{"compound": "AgAl3", "space_group": "Pmmn", "system": "(010) facet, 8.0 Å thick layer", "method": "LDA", "remark": "doubtful", "near-Fermi-level density of states (DOS, window half-width ≈ 0.2 eV) [states/eV per atom]": 0.351}
{"compound": "Nb4VMn5", "space_group": "P4/mmm", "system": "(110) facet, 4.2 Å thick layer", "method": "r2SCAN+rVV10", "remark": "doubtful", "near-Fermi-level density of states (DOS, window half-width ≈ 0.2 eV) [states/eV per atom]": 0.847, "spin polarization near EF [%]": -22.55, "largest local magnetic moment (spin contribution) [Bohr magnetons]": 3.173}
{"compound": "CaRh2GeP", "space_group": "I4mm", "system": "(100) facet, 8.0 Å thick layer", "method": "MS0", "near-Fermi-level density of states (DOS, window half-width ≈ 0.2 eV) [states/eV per atom]": 0.536}
{"compound": "HfMnIr2", "space_group": "Fm-3m", "system": "(110) facet, 8.9 Å thick layer", "method": "HSE", "near-Fermi-level density of states (DOS, window half-width ≈ 0.2 eV) [states/eV per atom]": 0.381, "spin polarization near EF [%]": 3.88, "largest local magnetic moment (spin contribution) [Bohr magnetons]": 4.456}